First-principles data

r²SCAN+SOC gives a neutral iridium-on-copper antisite (Ir(Cu)) in Ir7Cu (space group Fm-3m) (32-atom simulation cell) an electronic DOS in a window of about ±0.4 eV centered on the Fermi energy of 0.986 states/eV per atom.

DFT (PBEsol) gives neutral boron at an interstitial site (B(i)) in Nb7Au (space group P4/mmm) (32-atom simulation cell) an electronic DOS in a window of about ±0.4 eV centered on the Fermi energy of 0.851 states/eV per atom.

MS-PBEl gives Hf substituting for W in WFePt2 (space group P4/mmm) (1 in 8) an electronic DOS in a window of about ±0.4 eV centered on the Fermi energy of 0.559 states/eV per atom, a spin polarization near the Fermi level of -23.79 %, a net spin magnetization integrated over the cell of 27.39 Bohr magnetons and a maximum local spin moment of 3.144 Bohr magnetons.

DFT (PBEsol) predicts that Ca4AgPd3Zn2 (space group C2) has an electronic DOS in a window of about ±0.4 eV centered on the Fermi energy of 0.443 states/eV per atom and an alloy formation enthalpy from the Immm parent compounds Ca2Pd2Zn and Ca2Ag2Zn of 0.177 meV per atom.

hybrid DFT (HSE06) gives a germanium-for-gallium substitution (Ge(Ga)) in Hf4AuGaN2 (space group P-6m2) (sublattice concentration 1/4) an electronic DOS in a window of about ±0.4 eV centered on the Fermi energy of 0.253 states/eV per atom.

TM gives an yttrium-for-ruthenium substitution (Y(Ru)) in RuB2 (space group Pmmn) (sublattice concentration 1/8) an electronic DOS in a window of about ±0.4 eV centered on the Fermi energy of 0.299 states/eV per atom.

DFT (PBEsol) predicts that a titanium-for-palladium substitution (Ti(Pd)) (site 2 of 2) in D022 NbPd3 (sublattice concentration 1/27) has an electronic DOS in a window of about ±0.4 eV centered on the Fermi energy of 0.645 states/eV per atom.

DFT (PBEsol) gives rock-salt ScN an electronic DOS in a window of about ±0.4 eV centered on the Fermi energy of 0.043 states/eV per atom.

DFT (LDA) gives LaY5Sb6 (space group C2/m) an electronic DOS in a window of about ±0.4 eV centered on the Fermi energy of 0.169 states/eV per atom.

DFT (r2SCAN) gives a neutral Au vacancy in Sr2AuZn3 (space group Fmmm) (36-atom cell) an electronic DOS in a window of about ±0.4 eV centered on the Fermi energy of 0.596 states/eV per atom.

hybrid DFT (HSE06) gives a gallium-for-tin substitution (Ga(Sn)) (next to 6 S) in WSnS3Se (space group Pmm2) (dopant: Ga, 25%) an electronic DOS in a window of about ±0.4 eV centered on the Fermi energy of 0.298 states/eV per atom.

DFT (r2SCAN) predicts that MnFe2Co2 (space group C2/m) has an electronic DOS in a window of about ±0.4 eV centered on the Fermi energy of 0.723 states/eV per atom, a spin polarization near the Fermi level of -54.10 % and a maximum local spin moment of 3.392 Bohr magnetons.